First-principles data

Intact adsorbed H2Se on bare Ru(0001) (coverage 0.99 per nm²) was studied in r2SCAN on r2SCAN+rVV10 geometries (remark: at best metastable, as a reacted form is lower), where its work function after adsorption equals 4.43 eV.
Reacted SiH2 (split into SiH (on Ir and O) and H (on Ir)) on (2×2) phase of fcc-site O on Ir(111) at 1/4 ML coverage (surface coverage 0.98 nm⁻²) was studied in r2SCAN on r2SCAN+rVV10 geometries (remark: other products may be lower), where its work function after adsorption equals 5.80 eV.
Within r2SCAN on r2SCAN+rVV10 geometries, intact adsorbed HfCp2Me2 on bare Mo(110) surface (surface coverage 0.89 nm⁻²) (remark: partly dissociated, with a bond stretched by over 18%; at best metastable, as a reacted form is lower) is found to have a work function after adsorption of 3.22 eV.